Computed values

Ag6InF12 (R-3, No. 148) was studied in r²SCAN, where its per-atom electron population of the occupied F(2p) states equals 5.6 and its normalized first moment of the occupied F 2p projected density of states about the VBM equals -4.02 eV.

Within r2SCAN+rVV10, La4N2SeS2 (C2/m, No. 12) is found to have a volume of 24.9 A^3/atom.

Cs2TaSI5 (I4mm, No. 107) was studied in r2SCAN+rVV10, where its effective mass of electrons equals 1.00 m0.

C3H6ClN3O4 (Cmc21) was studied in HSE06, where its theoretical lowest direct bandgap equals 3.85 eV and its theoretical band gap with SOC equals 3.73 eV.